First-principles data

## surface reaction CH3I_ads → CH3_ads + I_ads on TiN(100), N/Ti termination
harmonic transition-state theory on RPBE//rev-vdW-DF2 results
remark: the reactant is unbound in this method, so this means little
log10 of the forward rate constant in s⁻¹ (200 °C): 9.3
log10 of the forward rate constant in s⁻¹ (300 °C): 9.9
log10 of the forward rate constant in s⁻¹ (400 °C): 10.3

## Cl-transfer step from adsorbed WCl3 to the W(110) surface, WCl3* → WCl2* + Cl*
harmonic transition-state theory on r2SCAN+rVV10//rev-vdW-DF2 results
remark: the same calculation in rev-vdW-DF2 missed its lab check on barriers; the barrier may be far too high, as the path may not begin at the reactant's lowest pose; further bonds break past the saddle
log10 of the forward rate constant in s⁻¹ (200 °C): 7.8
log10 of the forward rate constant in s⁻¹ (300 °C): 8.7
log10 of the forward rate constant in s⁻¹ (400 °C): 9.3
log10 of the backward rate constant in s⁻¹ (300 °C, per site at unit coverages): 0.1

## scission of surface-bound CCCCC into surface-bound CCCC and a carbon adatom on the Al/Co termination of CoAl(110)
harmonic transition-state theory on r2SCAN+rVV10//rev-vdW-DF2 results
remark: the same calculation in rev-vdW-DF2 missed its lab check on barriers; the slab's lower magnetic state isn't used
log10 of the forward rate constant in s⁻¹ (200 °C): -1.5
log10 of the forward rate constant in s⁻¹ (300 °C): 1.1
log10 of the forward rate constant in s⁻¹ (400 °C): 2.9
log10 of the backward rate constant in s⁻¹ (300 °C, per site at unit coverages): -2.1

## scission of surface-bound MoO(C2H4)Cl3 into surface-bound MoOCl3 and C2H4 on Mo(110)
harmonic transition-state theory on RPBE//rev-vdW-DF2 results
remark: only an estimate, as no saddle converged
log10 of the forward rate constant in s⁻¹ (200 °C): 4.3
log10 of the forward rate constant in s⁻¹ (300 °C): 6.1
log10 of the forward rate constant in s⁻¹ (400 °C): 7.4
log10 of the backward rate constant in s⁻¹ (300 °C, per site at unit coverages): 0.9